Within Boltzmann equation in PET-MAD, on a structure that the potential relaxed and DFT didn't, Cs2Pt3Te4 (space group #70) (temperature: 300) is found to have a ratio of coherences' conductivity κC to total lattice thermal conductivity at room temperature (Boltzmann equation, machine-learned force field) of 13 %, a four-phonon scattering rate normalized to the total rate for heat-carrying phonons at room temperature (BTE with MLP force constants) of 18 % and a MFP below which phonons contribute 50% of κ_lat at room temperature (ML potential, BTE) of 10.4 nm.
RbInMo2O8 (space group #148) (temperature: 300) was studied in Boltzmann equation in PET-MAD, on a structure that the potential relaxed and DFT didn't, where its ratio of coherences' conductivity κC to total lattice thermal conductivity at room temperature (Boltzmann equation, machine-learned force field) equals 27 %, its four-phonon scattering rate normalized to the total rate for heat-carrying phonons at room temperature (BTE with MLP force constants) equals 21 % and its MFP below which phonons contribute 50% of κ_lat at room temperature (ML potential, BTE) equals 3.6 nm.
Within Boltzmann equation in PET-MAD, on a structure that the potential relaxed and DFT didn't, LiTcN2 (space group #194) (temperature: 300) is found to have a ratio of coherences' conductivity κC to total lattice thermal conductivity at room temperature (Boltzmann equation, machine-learned force field) of 1 %, a four-phonon scattering rate normalized to the total rate for heat-carrying phonons at room temperature (BTE with MLP force constants) of 17 % and a MFP below which phonons contribute 50% of κ_lat at room temperature (ML potential, BTE) of 29.1 nm.
KLaSe2 (space group #141) (temperature: 300) was studied in Boltzmann equation in PET-MAD, on a structure that the potential relaxed and DFT didn't, where its ratio of coherences' conductivity κC to total lattice thermal conductivity at room temperature (Boltzmann equation, machine-learned force field) equals 5 %, its four-phonon scattering rate normalized to the total rate for heat-carrying phonons at room temperature (BTE with MLP force constants) equals 17 % and its MFP below which phonons contribute 50% of κ_lat at room temperature (ML potential, BTE) equals 18.5 nm.